Within DFT (LDA), Pca2₁ HfO₂ with Y on 6.25% and P on 6.25% of the cation sites (stress-free, one quasi-random Hf28Y2P2O64 cell, single domain, axis 1 the long one and 3 along the polarization as counted from fluorite) (remark: not checked against measurements) is found to have a 33 component of the piezoelectric stress tensor e of -1.86 C m⁻², a 31 component of the piezoelectric stress tensor e of -0.20 C m⁻², a 32 component of the piezoelectric stress tensor e of -1.97 C m⁻², a 15 component of the piezoelectric stress tensor e of -0.09 C m⁻² and a 24 component of the piezoelectric stress tensor e of 0.69 C m⁻². Within DFT-r2SCAN, wurtzite GaN with P on 2.08% of the anion sites (stress-free, Ga48PN47 cell, single domain) (remark: not checked against measurements) is found to have a 33 component of the piezoelectric stress tensor e of 0.69 C m⁻², a 31 component of the piezoelectric stress tensor e of -0.39 C m⁻², a 15 component of the piezoelectric stress tensor e of -0.27 C m⁻² and a piezoelectric stress constant e31,f of a clamped thin film of -0.55 C m⁻².